DFT results

PBE gives the (11-20) surface of HfZrRu2Sb2 (R3m) (8.8 Å film) (remark: doubtful: it includes the strain energy of another functional's geometry) an E_surf of 1.45 J/m².